rev-vdW-DF2 gives CH$_3$C(CH)CH$_2$(ads) → CH$_3$C(CH)CH(ads) + H(ads) on IrAl(110) with mixed Al/Ir termination (remark: not checked against measurements) a reaction energy (each species adsorbed separately) of -0.27 eV.
rev-vdW-DF2 gives the CHCHCHCCH* + O* → CHCCHCHC* + OH* step on the (10-11) surface of Ru (remark: not checked against measurements) a reaction energy (each species adsorbed separately) of 0.19 eV.
r2SCAN+rVV10 predicts that the reaction Zn-O + H2O → Zn-OH + H-O of one molecule with one Zn-O bond in amorphous phase of InGaZnO$_4$ (at one 1.89 Å bond picked as typical, with the attacked Zn bonded to 4 O, and the leaving O to 2 Ga and 1 Zn at angles of 114° and 128° to the bond) (remark: this method missed its lab check on reaction energies; a learned potential made the glass; other bonds change too; the search is unsure in glasses with a metal; the attacked bond doesn't fully break) has a reaction energy (from the free gas and the empty glass, negative if favourable) of -0.04 eV.
RPBE//rev-vdW-DF2 gives the reaction CoI2* → CoI* + I* on Si-terminated CoSi2(111) (remark: this method puts whole depositions too far uphill) a reaction energy (each species adsorbed separately) of -0.11 eV.
RPBE//r2SCAN+rVV10 gives the reaction BuSH → SBu* + H* (by S-H scission; BuSH = butanethiol) on clean (110) surface of copper (1.08 nm² cell) (remark: not checked against measurements) a reaction energy (from the separated reactants to the adsorbed products, with the surface annealed) of -0.56 eV.
rev-vdW-DF2 predicts that the reaction Si2H6* → SiH3SiH2* + H* on Rh(111) precovered with 1.9 acac per nm² (1.57 nm² cell, acac: acetylacetonate) (remark: not checked against measurements; an adsorbed state may be short-lived; only a state on top of the layer, and a chemisorbed one may have been missed; it may split as it lands; a bond is so stretched that an adsorbate may be little more than its pieces) has a reaction energy (each species adsorbed separately) of -4.12 eV.
RPBE//rev-vdW-DF2 gives the reaction CH2CCH* → CHCCH* + H* on Mo(111) (remark: not checked against measurements) a reaction energy (each species adsorbed separately) of -0.10 eV.
rev-vdW-DF2//r2SCAN+rVV10 gives the reaction MoO2Cl2 → MoO2Cl2* (between the inhibitors) at a full inhibitor layer of acetylacetone (enol) (bound by Hacac → C5H7O2* + ½ H2; 3.4 per nm²), less one molecule per cell, on TiN (100), bare (1.78 nm² cell) (remark: not checked against measurements) a reaction energy (from the separated reactants to the adsorbed products) of -3.57 eV.
optB88-vdW//r2SCAN+rVV10 predicts that the reaction O-H* + Hf(NMe2)4 → O-Hf(NMe2)3* + HNMe2 (Hf(NMe2)4 = tetrakis(dimethylamido)hafnium) at a full inhibitor layer of butyl(dimethylamino)dimethylsilane (bound by SiMe2(nBu)(NMe2) + H* → SiC6H15* + C2H7N; 2.1 per nm²), less one molecule per cell, on non-crystalline SiO$_2$ with 4.1 surface OH groups per square nanometer (1.45 nm² cell) (remark: not checked against measurements; one patch of a glass that a learned potential made; the slab has a lower form) has a reaction energy (from the separated reactants to the adsorbed products) of -2.34 eV and a reaction energy (from the separated reactants to the separated products) of -1.84 eV.
HSE06-D3(BJ)//r2SCAN+rVV10 predicts that the reaction O-H* + RuCpEt(CO)2 → O-Ru(C5H5)(CO)2* + C2H6 (RuCpEt(CO)2 = dicarbonyl(cyclopentadienyl)(ethyl)ruthenium) on Cu$_2$O(100) surface bearing 5.6 bridging OH groups per nm², representing the native oxide of copper (1.43 nm² cell) (remark: not checked against measurements) has a reaction energy (from the separated reactants to the adsorbed products) of -0.68 eV, a reaction energy (from the separated reactants to the separated products) of -0.59 eV and a desorption energy of the gaseous product of 0.09 eV.
rev-vdW-DF2 predicts that the reaction SiHCl3* → SiHCl2* + Cl* on Si-terminated tetragonal WSi2(112) (remark: not checked against measurements) has a reaction energy (each species adsorbed separately) of -1.37 eV.
rev-vdW-DF2 gives the reaction AlCpCl* → AlCl* + (Cp)* on Al/Ni-terminated NiAl(110) (remark: this method puts whole depositions too far uphill) a reaction energy (each species adsorbed separately) of 0.16 eV.
r2SCAN+rVV10 predicts that the reaction [C2H3O2]* + Hf(NMe2)4 → NMe2* + [C2H3O2]Hf(NMe2)3* (Hf(NMe2)4 = tetrakis(dimethylamido)hafnium) at a full inhibitor layer of acetic acid (bound by AcOH → C2H3O2* + H*; 3.2 per nm²) on clean TiSi$_2$(001) with the C54 structure (1.57 nm² cell) (remark: not checked against measurements; the slab has a lower form) has a reaction energy (from the separated reactants to the adsorbed products) of -0.38 eV.
HSE06-D3(BJ)//r2SCAN+rVV10 with a ωB97M-V cluster correction predicts that the etch step (*N)2(*NH)SiF + HCl(g) + NH3(g) → (*N)2SiClF···*NH2 + NH3(g) (HCl adding across the Si-N back bond (to *NH), with NH3 as the proton's relay) on β-Si$_3$N$_4$(0001) with NH$_2$ and NH coverages of 6.0 and 6.0 nm⁻² (1.50 nm² cell) (remark: not checked against measurements) has a reaction energy (from the separated reactants to the separated products) of 0.81 eV, a reaction energy (from the separated reactants to the adsorbed products, before desorption) of 0.40 eV and a desorption energy of the gaseous product of 0.41 eV.
r2SCAN+rVV10//rev-vdW-DF2 predicts that the reaction MoH(Cp)* → Mo(Cp)* + H* on Si-terminated hexagonal MoSi2(10-11) (remark: this method puts whole depositions too far uphill) has a reaction energy (each species adsorbed separately) of -0.06 eV.
optB88-vdW//rev-vdW-DF2 gives the reaction NbH3(Cp)* → NbH2(Cp)* + H* on Si-terminated NbSi2(10-12) (remark: this method puts whole depositions too far uphill; the surface itself rearranges) a reaction energy (each species adsorbed separately) of -0.59 eV.